Calculated properties

formula; symmetry; case; method; remark; result
CaSb(10-10) surface; P6_3/mmc, no. 194; 4.1 Å slab; LDA; doubtful: the cells may differ in a second way, such as a distortion that only some of them made, so their differences needn't come from the stated change; surface energy 0.65 J/m²
VW(101) surface; P4/nmm, no. 129; 8.2 Å slab; r2SCAN+SOC; -; work function 4.25 eV
RbSe2Ti(001) surface; C2/c, no. 15; 8.3 Å slab; r²SCAN; -; electron affinity 3.84 eV
PH4Br; P4/nmm; neutral H interstitial, 48-atom cell; HSE06+D3(BJ); -; "theoretical widest gap near the Fermi level 2.623 eV; theoretical gap between filled and empty levels 2.623 eV; net spin moment of the cell 1 μB"
BMo4Si; P4/mcc, no. 124; -; r2SCAN+SOC; -; volume 13.3 Å³ per atom
thorium aluminum carbide (Th₂Al₂C₃); Pnnm, #58; Ba replacing Th, substitution level 1/8; AM05; -; density of states within about 0.4 eV of the Fermi level 0.326 states/eV per atom
hexagonal pentaniobium trisilicide; -; Bi_Si, sublattice concentration 1/12; r²SCAN; -; "lattice constant a 7.596 Å; lattice constant c 5.291 Å; mean distance from the doped site to its 11 nearest neighbours 2.933 Å; change in volume per atom 2.364 %"
Ti3Co2Cu3; P-62m; -; WC; doubtful: it includes the strain energy of another functional's geometry; formation energy -0.21 eV per atom
B2 W0.5Mo0.5; Pm-3m, no. 221; Ta_W, sublattice concentration 1/16; HSE06; -; density of states within about 0.4 eV of the Fermi level 0.363 states/eV per atom
NiYZn4; P-6m2, no. 187; Ga_Zn (8-fold site), dopant: Ga, 12.5%; r2SCAN+rVV10; -; density of states within about 0.4 eV of the Fermi level 0.460 states/eV per atom
Nb3Al5; P4/mmm; -; rSCAN; -; density of states within about 0.4 eV of the Fermi level 0.405 states/eV per atom
CsRbAg2HfSe4; P2; Sc substituting for Hf, 1 in 4; r²SCAN; -; "lattice constant a 6.299 Å; lattice constant b 6.284 Å; lattice constant c 7.710 Å; mean distance from the doped site to its 4 nearest neighbours 2.567 Å; change in volume per atom -0.266 %"
I3Sc2; C2/m, no. 12; Ti_Sc (4-fold site), dopant: Ti, 8.33%; HSE06+D3(BJ); -; "net spin moment of the cell 1 μB; largest spin moment on one atom 1.205 μB"
CrNiPt2; P4/mmm, no. 123; -; v2-sregTM; -; "density of states within about 0.4 eV of the Fermi level 1.077 states/eV per atom; spin polarisation near the Fermi level 34.85 %; largest spin moment on one atom 2.754 μB"
Sr2AgGa; P4/mmm; (110) surface, 13.5 Å film; HSE06; -; theoretical band gap 0.00 eV
MoO8W2; Amm2, no. 38; N_O (site 2 of 6), dopant: N, 12.5%; r2SCAN+rVV10; -; density of states within about 0.4 eV of the Fermi level 0.128 states/eV per atom
Ag3GaSr; I4mm, no. 107; V_Ga (q = 0), 25-atom supercell; LDA; -; density of states within about 0.4 eV of the Fermi level 0.398 states/eV per atom
EuRhSi3; I4mm; neutral Si vacancy (5-fold site), 25-atom cell, from the pure elements; HSE06; doubtful: it includes the strain energy of another functional's geometry; formation energy 1.84 eV
ordered In0.75Al0.25P0.25As0.75; Pm, no. 6; Pb_Al, sublattice concentration 1/4; r²SCAN; doubtful; substitution energy 1.68 eV
platinum monoboride (PtB); P-3m1, no. 164; (11-20) facet, 6.1 Å slab; HISS+SOC; -; theoretical band gap 0.00 eV
As6BGaIn4; Pm, no. 6; -; HSE06; -; theoretical band gap 0.32 eV
Cs2NaAsBr6; Fm-3m; neutral Br interstitial, 30-atom cell; PBEsol; -; largest shift of a host atom 1.094 Å
hexagonal uranium sesquinitride(0001) surface; -; 5.7 Å slab; PET-OMat-S (machine-learned potential); -; surface energy 1.08 J/m²
ordered In0.4Al0.6P0.6As0.4(010) surface; Cm, no. 8; 8.1 Å slab; SOGGA; -; theoretical band gap 1.20 eV
Ag5Al7; Cmmm, no. 65; -; rev-vdW-DF2; -; density of states within about 0.4 eV of the Fermi level 0.312 states/eV per atom
OSc3Zn; Pm-3m, no. 221; -; r2SCAN+D3(BJ); -; volume 16.1 Å³ per atom
chalcopyrite AgAlS2; I-42d; Mo substituting for Al, 1 in 10; HLE16; -; theoretical gap between filled and empty levels 0.640 eV
AsFeMn2(110) surface; F-43m, no. 216; 4.0 Å slab; HISS; -; theoretical band gap 0.00 eV
AlLaPt; Pnma, no. 62; -; PET-OMAD-S (machine-learned potential); -; formation energy -1.08 eV per atom
ordered Hg0.2Zn0.4Cd0.4S0.2Te0.8; C2, no. 5; -; r²SCAN; -; energy of mixing from HgZn4STe4 and HgCd4STe4 in the I-4 structure 2.240 meV/atom
Ag5La4Sr(110) surface; P4/mmm, no. 123; 10.7 Å slab; AM05; -; theoretical band gap 0.00 eV
AcCFN2; P2_1/m, no. 11; -; HSE06; -; volume 14.7 Å³ per atom